Formula; Symmetry; Case; Method; Remark; Result
RhTiLiGe; F-43m, #216; on the lattice of LiHfRhGe; PET-OMAD-S (machine-learned potential); -; "Hill shear modulus 47.57 GPa; E_Hill 123.2 GPa; single-crystal elastic constant C11 131.9 GPa; single-crystal elastic constant C12 83.79 GPa; single-crystal elastic constant C44 74.87 GPa; polycrystalline Poisson's ratio ν (Hill average) 0.294"
LaCN2F; Cmcm, #63; -; SevenNet-0 (machine-learned potential); -; "Hill shear modulus 34.58 GPa; E_Hill 92.44 GPa; polycrystalline Poisson's ratio ν (Hill average) 0.337; polycrystalline longitudinal elastic wave velocity v_l 5.364 km s⁻¹; transverse wave speed c_T in a polycrystalline solid 2.662 km s⁻¹; Debye temperature (elastic) 373.8 K"
AgIn2BiSe2; I-4m2; -; PET-MAD-S 1.6 (machine-learned potential); -; "Hill shear modulus 12.69 GPa; E_Hill 34.64 GPa; single-crystal elastic constant C11 68.16 GPa; single-crystal elastic constant C12 26.68 GPa; single-crystal elastic constant C13 36.21 GPa; single-crystal elastic constant C33 51.04 GPa"
BTl3Al3Sb7; R3m; -; SevenNet-l3i5 (machine-learned potential); -; "Hill shear modulus 9.44 GPa; E_Hill 26.31 GPa; single-crystal elastic constant C11 49.37 GPa; single-crystal elastic constant C12 32.39 GPa; single-crystal elastic constant C13 36.00 GPa; single-crystal elastic constant C33 71.34 GPa"
IrSc2Mg; P4/mmm, #123; -; PET-OMat-S (machine-learned potential); -; "Hill shear modulus 24.85 GPa; E_Hill 65.48 GPa; single-crystal elastic constant C11 132.2 GPa; single-crystal elastic constant C12 45.81 GPa; single-crystal elastic constant C13 63.89 GPa; single-crystal elastic constant C33 53.35 GPa"
SrCaSTe; R3m, #160; -; PET-MAD-S 1.6+D3(BJ) (machine-learned potential); -; "Hill shear modulus 29.65 GPa; E_Hill 73.54 GPa; single-crystal elastic constant C11 81.68 GPa; single-crystal elastic constant C12 25.40 GPa; single-crystal elastic constant C13 33.06 GPa; single-crystal elastic constant C33 78.12 GPa"
Co7Rh; P-6m2, #187; -; PET-OMat-S (machine-learned potential); -; "Hill shear modulus 89.50 GPa; E_Hill 224.2 GPa; single-crystal elastic constant C11 276.8 GPa; single-crystal elastic constant C12 98.34 GPa; single-crystal elastic constant C13 75.68 GPa; single-crystal elastic constant C33 307.5 GPa"
In2Se5; Cc; -; MACE-MPA-0+D3(BJ) (machine-learned potential); -; "Hill shear modulus 9.33 GPa; E_Hill 24.47 GPa; polycrystalline Poisson's ratio ν (Hill average) 0.311; polycrystalline longitudinal elastic wave velocity v_l 2.529 km s⁻¹; transverse wave speed c_T in a polycrystalline solid 1.325 km s⁻¹; Debye temperature (elastic) 145.5 K"
In2B2P3Sb; R3m; -; PET-MAD-S 1.6 (machine-learned potential); -; "Hill shear modulus 42.47 GPa; E_Hill 108.7 GPa; single-crystal elastic constant C11 136.2 GPa; single-crystal elastic constant C12 48.74 GPa; single-crystal elastic constant C13 44.26 GPa; single-crystal elastic constant C33 204.8 GPa"
Ni3Pt2Co2; R3m, #160; -; MACE-MPA-0 (machine-learned potential); -; "Hill shear modulus 91.18 GPa; E_Hill 238.9 GPa; single-crystal elastic constant C11 371.9 GPa; single-crystal elastic constant C12 160.8 GPa; single-crystal elastic constant C13 122.3 GPa; single-crystal elastic constant C33 336.9 GPa"
Na2CsAsSe4; I-42m, #121; -; PET-OMat-S (machine-learned potential); -; "Hill shear modulus 7.35 GPa; E_Hill 19.26 GPa; single-crystal elastic constant C11 34.59 GPa; single-crystal elastic constant C12 15.76 GPa; single-crystal elastic constant C13 10.32 GPa; single-crystal elastic constant C33 19.03 GPa"
SnAg2Mg; P4/mmm, #123; -; PET-OMAD-S (machine-learned potential); -; "Hill shear modulus 23.15 GPa; E_Hill 62.67 GPa; single-crystal elastic constant C11 108.2 GPa; single-crystal elastic constant C12 45.68 GPa; single-crystal elastic constant C13 57.30 GPa; single-crystal elastic constant C33 106.7 GPa"
CaB2Se4; Cccm, #66; on the lattice of CaB2S4; MACE-MPA-0 (machine-learned potential); -; "Hill shear modulus 42.66 GPa; E_Hill 109.5 GPa; polycrystalline Poisson's ratio ν (Hill average) 0.283; polycrystalline longitudinal elastic wave velocity v_l 5.340 km s⁻¹; transverse wave speed c_T in a polycrystalline solid 2.939 km s⁻¹; Debye temperature (elastic) 371.2 K"
Mg2GeSiN4; I-4; -; PET-OMAD-S (machine-learned potential); -; "Hill shear modulus 84.50 GPa; E_Hill 215.9 GPa; single-crystal elastic constant C11 269.4 GPa; single-crystal elastic constant C12 95.62 GPa; single-crystal elastic constant C13 140.3 GPa; single-crystal elastic constant C33 179.2 GPa"
HgF2; Pnma, #62; -; PET-MAD-S 1.6+D3(BJ) (machine-learned potential); -; "Hill shear modulus 19.74 GPa; E_Hill 54.75 GPa; polycrystalline Poisson's ratio ν (Hill average) 0.387; polycrystalline longitudinal elastic wave velocity v_l 3.220 km s⁻¹; transverse wave speed c_T in a polycrystalline solid 1.385 km s⁻¹; Debye temperature (elastic) 199.0 K"
Mo8Ni; I4/mmm; -; SevenNet-0 (machine-learned potential); -; "Hill shear modulus 31.27 GPa; E_Hill 89.98 GPa; single-crystal elastic constant C11 292.3 GPa; single-crystal elastic constant C12 224.1 GPa; single-crystal elastic constant C13 217.9 GPa; single-crystal elastic constant C33 297.0 GPa"
Ni7Si; P-6m2, #187; -; DFT (PBEsol); -; "Hill shear modulus 84.28 GPa; E_Hill 225.7 GPa; single-crystal elastic constant C11 364.3 GPa; single-crystal elastic constant C12 183.3 GPa; single-crystal elastic constant C13 150.8 GPa; single-crystal elastic constant C33 403.0 GPa"
CdBe3S4; P-43m, #215; on the lattice of Be3ZnS4; PET-OMat-S (machine-learned potential); -; "Hill shear modulus 35.28 GPa; E_Hill 95.50 GPa; single-crystal elastic constant C11 147.4 GPa; single-crystal elastic constant C12 89.31 GPa; single-crystal elastic constant C44 40.17 GPa; polycrystalline Poisson's ratio ν (Hill average) 0.353"
ScBi2AlGaN5; Cm; -; DFT (PBEsol); -; "Hill shear modulus 34.57 GPa; E_Hill 94.59 GPa; polycrystalline Poisson's ratio ν (Hill average) 0.368; polycrystalline longitudinal elastic wave velocity v_l 4.813 km s⁻¹; transverse wave speed c_T in a polycrystalline solid 2.199 km s⁻¹; Debye temperature (elastic) 301.7 K"
Fe3CrSe4; P-43m, #215; -; MACE-MPA-0 (machine-learned potential); -; "Hill shear modulus 12.46 GPa; E_Hill 33.28 GPa; single-crystal elastic constant C11 53.41 GPa; single-crystal elastic constant C12 23.68 GPa; single-crystal elastic constant C44 11.08 GPa; polycrystalline Poisson's ratio ν (Hill average) 0.335"
Ta2MgS4; Imm2, #44; at 4 GPa; DFT (PBEsol); -; "Hill shear modulus 37.44 GPa; E_Hill 101.4 GPa; polycrystalline Poisson's ratio ν (Hill average) 0.354; polycrystalline longitudinal elastic wave velocity v_l 4.846 km s⁻¹; transverse wave speed c_T in a polycrystalline solid 2.302 km s⁻¹; Debye temperature (elastic) 298.3 K"
SbSeCl; P63mc, #186; -; MACE-MPA-0+D3(BJ) (machine-learned potential); -; "Hill shear modulus 8.75 GPa; E_Hill 22.83 GPa; single-crystal elastic constant C11 45.21 GPa; single-crystal elastic constant C12 23.68 GPa; single-crystal elastic constant C13 8.15 GPa; single-crystal elastic constant C33 22.40 GPa"
GaNb4C3; P63/mmc, #194; -; PET-MAD-S 1.6 (machine-learned potential); -; "Hill shear modulus 111.2 GPa; E_Hill 281.1 GPa; single-crystal elastic constant C11 321.8 GPa; single-crystal elastic constant C12 121.7 GPa; single-crystal elastic constant C13 139.2 GPa; single-crystal elastic constant C33 345.1 GPa"
Sc2VNiO6; P21/c; -; MACE-MPA-0 (machine-learned potential); -; "Hill shear modulus 60.35 GPa; E_Hill 163.3 GPa; polycrystalline Poisson's ratio ν (Hill average) 0.353; polycrystalline longitudinal elastic wave velocity v_l 7.534 km s⁻¹; transverse wave speed c_T in a polycrystalline solid 3.594 km s⁻¹; Debye temperature (elastic) 549.5 K"
AuCaAs; P4/nmm, #129; -; PET-OMAD-S (machine-learned potential); -; "Hill shear modulus 27.84 GPa; E_Hill 72.88 GPa; ΔE relative to P-6m2 108.7 meV/atom; polycrystalline Poisson's ratio ν (Hill average) 0.309; polycrystalline longitudinal elastic wave velocity v_l 3.519 km s⁻¹; transverse wave speed c_T in a polycrystalline solid 1.851 km s⁻¹"
Co4Pt5Ni; P2/m; -; EAM (force field); -; "Hill shear modulus 64.19 GPa; E_Hill 176.2 GPa; polycrystalline Poisson's ratio ν (Hill average) 0.373; polycrystalline longitudinal elastic wave velocity v_l 4.388 km s⁻¹; transverse wave speed c_T in a polycrystalline solid 1.976 km s⁻¹; Debye temperature (elastic) 283.5 K"
ZrPbN2; R-3m, #166; on the lattice of CaZrN2; DFT (PBEsol); -; "Hill shear modulus 122.5 GPa; E_Hill 317.1 GPa; single-crystal elastic constant C11 407.8 GPa; single-crystal elastic constant C12 139.2 GPa; single-crystal elastic constant C13 200.5 GPa; single-crystal elastic constant C33 422.3 GPa"
Ru2W3Ta3; Immm, #71; -; MACE-MPA-0 (machine-learned potential); -; "Hill shear modulus 93.49 GPa; E_Hill 252.5 GPa; polycrystalline Poisson's ratio ν (Hill average) 0.350; polycrystalline longitudinal elastic wave velocity v_l 4.943 km s⁻¹; transverse wave speed c_T in a polycrystalline solid 2.372 km s⁻¹; Debye temperature (elastic) 313.9 K"
C2H10N2OSe3W; P21/c; -; PET-OMat-S+D3(BJ) (machine-learned potential); doubtful: it relaxed to a cell whose proportions differ from the given one's by over 8%; "Hill shear modulus 9.97 GPa; E_Hill 25.60 GPa; polycrystalline Poisson's ratio ν (Hill average) 0.284; polycrystalline longitudinal elastic wave velocity v_l 3.043 km s⁻¹; transverse wave speed c_T in a polycrystalline solid 1.672 km s⁻¹; Debye temperature (elastic) 240.9 K"
Rb2TaBr6; Fm-3m; -; SevenNet-l3i5 (machine-learned potential); -; "Hill shear modulus 3.95 GPa; E_Hill 10.44 GPa; single-crystal elastic constant C11 13.29 GPa; single-crystal elastic constant C12 7.92 GPa; single-crystal elastic constant C44 5.12 GPa; polycrystalline Poisson's ratio ν (Hill average) 0.321"
CrNi4Au3; I4/mmm; -; PET-OMat-S (machine-learned potential); -; "Hill shear modulus 57.36 GPa; E_Hill 149.0 GPa; single-crystal elastic constant C11 187.8 GPa; single-crystal elastic constant C12 95.93 GPa; single-crystal elastic constant C13 101.0 GPa; single-crystal elastic constant C33 147.2 GPa"
NiCaO; P42/mmc, #131; on the lattice of CaNiN; DFT (PBEsol); -; "Hill shear modulus 50.70 GPa; E_Hill 131.3 GPa; single-crystal elastic constant C11 321.5 GPa; single-crystal elastic constant C12 65.67 GPa; single-crystal elastic constant C33 122.6 GPa; single-crystal elastic constant C44 34.44 GPa"